First-principles data

HSE06 predicts that the (010) facet of LaTl5Te4 (lanthanum thallium telluride) (#12) (6.9-Å-thick slab) has a computed lowest direct band-gap energy E_dir of 1.176 eV.
r2SCAN gives Fe5CoPt4 (Pmmm) a bulk modulus B0 of 211 GPa.
PBEsol gives the (010) facet of Mo2WGe4Si2 (#42) (12.1-Å-thick slab) a computed band-gap energy of 0.00 eV.
LDA gives the (001) facet of CrB-type MnB (8.8-Å-thick slab) a magnetic moment of 1.04 μB per atom.
r2SCAN gives ZrScPd16 intermetallic (#12) a mean Sc–neighbor distance (12 nearest neighbors) of 2.786 angstrom and a mean Zr–neighbor distance (12 nearest neighbors) of 2.787 angstrom.
HSE06 predicts that the (11-20) facet of KIrF6 (potassium iridium fluoride) (#166) (3.8-Å-thick slab) has an electron affinity of 6.30 eV.
r2SCAN+D3(BJ)-ATM gives a two-dimensional (2D) nanosheet of Sc2O2ClBr (#25) (1-layer) a cleaving energy of 0.18 J/m^2.
r2SCAN gives the (001) facet of RbReO4 (rubidium rhenium oxide) (#88) (6.5-Å-thick slab) an electron affinity of 2.93 eV.